Computed values

| compound | space group | case | method | remark | result |
|---|---|---|---|---|---|
| Bi2Pb3Sb4Te12 | - | 2D sheet | r²SCAN | - | ionization potential (IP) 5.36 eV |
| AlInN3Sc | Imm2, #44 | - | GGA-PBE | - | a 3.127 angstrom; b 4.529 angstrom; c 9.403 angstrom; crystal density 5.706 g/cc; ⟨dNN⟩ 2.141 angstrom; average nearest-neighbor distance around In (CN = 6) 2.296 angstrom |
| zirconium titanate | Pmc2_1, #26 | phosphorus-for-oxygen substitution (P_O) (next to 1 Ti and 2 Zr), 1 in 16 | RPBE | doubtful: it includes the strain energy of another functional's geometry | ΔE_sub 6.11 eV |
| CdMg3Te6Zn2 | P31m, #157 | - | TPSS | doubtful: it includes the strain energy of another functional's geometry | formation energy -0.66 eV per atom |